r²SCAN+SOC predicts that BaPdSn intermetallic (P2₁3) has a density of states within about 0.4 eV of the Fermi level of 0.349 states/eV per atom.
TM gives the Hᵢ× defect in Ca₂PdAu intermetallic (P4/mmm) (periodic cell with 32 atoms) a density of states within about 0.4 eV of the Fermi level of 0.475 states/eV per atom.
HSE06 predicts that cubic Laves phase YbFe₂ has a density of states within about 0.4 eV of the Fermi level of 0.737 states/eV per atom, a spin polarisation near the Fermi level of -68.57 % and a largest spin moment on one atom of 2.964 μB.
PBEsol gives a neutral Hf vacancy (site 3 of 6) in Hf6ZrCN6 (R3m) (42-atom cell) a density of states within about 0.4 eV of the Fermi level of 0.240 states/eV per atom.
TM gives the v_S× defect in La₃SeS₂ (P-3m1) (periodic cell with 24 atoms) a density of states within about 0.4 eV of the Fermi level of 0.605 states/eV per atom.
HISS predicts that the Cᵢ× defect in ZrIr₂Cu intermetallic (P4/mmm) (periodic cell with 32 atoms) has a density of states within about 0.4 eV of the Fermi level of 0.274 states/eV per atom.
r²SCAN+SOC gives rock-salt HfC a density of states within about 0.4 eV of the Fermi level of 0.119 states/eV per atom.
HSE06 gives La₄Zn₃Ga intermetallic (R-3m) a density of states within about 0.4 eV of the Fermi level of 0.787 states/eV per atom.
PBEsol gives the Zn_Cu defect (site 4 of 4) in Co₂PtCu₄Al₃ intermetallic (P3m1) (site fraction 1/12) a density of states within about 0.4 eV of the Fermi level of 0.793 states/eV per atom, a spin polarisation near the Fermi level of -19.10 %, a net spin moment of the cell of 2.32 μB and a largest spin moment on one atom of 0.988 μB.
r²SCAN+rVV10 predicts that a neutral Cr-on-Sc antisite in ScWCr4 (F-43m) (24-atom cell) has a density of states within about 0.4 eV of the Fermi level of 0.724 states/eV per atom, a spin polarisation near the Fermi level of 18.29 %, a net spin moment of the cell of 3.667 μB and a largest spin moment on one atom of 2.967 μB.
AM05 predicts that BaCaMg intermetallic (I4mm) has a density of states within about 0.4 eV of the Fermi level of 1.122 states/eV per atom.
r2SCAN gives Ti substituting for V in V2W (I4/mmm) (1 in 18) a density of states within about 0.4 eV of the Fermi level of 1.191 states/eV per atom.
LDA gives the Hᵢ× defect in Ge₅Te₆ (C2/m) (periodic cell with 33 atoms) a density of states within about 0.4 eV of the Fermi level of 0.431 states/eV per atom.
HSE12s predicts that the Zr_Nb defect in NbIr₂Rh intermetallic (P4/mmm) (site fraction 1/8) has a density of states within about 0.4 eV of the Fermi level of 0.293 states/eV per atom.
PBEsol gives the Si_Ni defect in B2 NiAl (site fraction 1/16) a density of states within about 0.4 eV of the Fermi level of 0.372 states/eV per atom.
r2SCAN predicts that the v_Sb× defect (4-fold site) in Sr₂MgPd₄Sb₃ (strontium magnesium palladium antimonide) (P-4m2) (periodic cell with 30 atoms) (remark: doubtful: the cell's symmetry or starting geometry may have kept it from a lower structure) has a density of states within about 0.4 eV of the Fermi level of 0.488 states/eV per atom.
PBEsol gives the Nᵢ× defect in NbWMn₄ intermetallic (F-43m) (periodic cell with 24 atoms) a density of states within about 0.4 eV of the Fermi level of 1.225 states/eV per atom, a net spin moment of the cell of 0.000 μB and a largest spin moment on one atom of 0.000 μB.
optPBE-vdW predicts that the Mo_V defect in A15 V₃Ge (16.7% Mo-doped) has a density of states within about 0.4 eV of the Fermi level of 1.131 states/eV per atom.
LDA predicts that Ti2Co3Ge (P63/mmc) has a density of states within about 0.4 eV of the Fermi level of 1.186 states/eV per atom.
LDA+U predicts that Ag substituting for Cu in CuO (I4/m) (1 in 16) has a density of states within about 0.4 eV of the Fermi level of 0.484 states/eV per atom.
mBEEF gives Sr₃Ag₂ intermetallic (R-3) a density of states within about 0.4 eV of the Fermi level of 0.717 states/eV per atom.
HSE12s predicts that 4H-Ag (P63/mmc) has a density of states within about 0.4 eV of the Fermi level of 0.225 states/eV per atom.
HSE06 predicts that Ag₅Cu₂Al₇ intermetallic (P-6m2) has a density of states within about 0.4 eV of the Fermi level of 0.236 states/eV per atom.
BEEF-vdW predicts that the v_Ge× defect (site 2 of 3) in ZrNi₆Ge₆ (zirconium nickel germanide) (P-31m) (periodic cell with 39 atoms) has a density of states within about 0.4 eV of the Fermi level of 0.688 states/eV per atom.
r²SCAN+SOC predicts that the Bi_Si defect in MgLaRhSi₂ (magnesium lanthanum rhodium silicide) (I-4m2) (site fraction 1/10) has a density of states within about 0.4 eV of the Fermi level of 0.417 states/eV per atom.
r²SCAN+rVV10+SOC gives the Cu_Sn defect in SnZrNb₂S₈ (tin zirconium niobium sulfide) (P3m1) (site fraction 1/4) a density of states within about 0.4 eV of the Fermi level of 0.405 states/eV per atom.
PBEsol gives the Au_Ir defect (site 2 of 4) in Nb₂Ir₉Rh intermetallic (P4/mmm) (11.1% Au-doped) a density of states within about 0.4 eV of the Fermi level of 0.843 states/eV per atom.
HSE06 gives the v_Y× defect (site 1 of 2) in ordered YHf₀.₅Zr₀.₅N₂ (P2/m) (periodic cell with 64 atoms) (remark: doubtful) a density of states within about 0.4 eV of the Fermi level of 0.165 states/eV per atom.
r2SCAN predicts that MgHf2In3 (P4/mmm) has a density of states within about 0.4 eV of the Fermi level of 0.466 states/eV per atom.
PBEsol gives CaHfCu₄Al₂ intermetallic (P-6m2) a density of states within about 0.4 eV of the Fermi level of 0.444 states/eV per atom.
r2SCAN predicts that Zn substituting for Pd (site 2 of 3) in Hf4RhPd3 (Pm) (1 in 12) has a density of states within about 0.4 eV of the Fermi level of 0.718 states/eV per atom.
rev-vdW-DF2 predicts that the Ta_Sc defect (site 2 of 3) in LaSc₃Zn₄ intermetallic (P4/mmm) (site fraction 1/12) has a density of states within about 0.4 eV of the Fermi level of 0.923 states/eV per atom.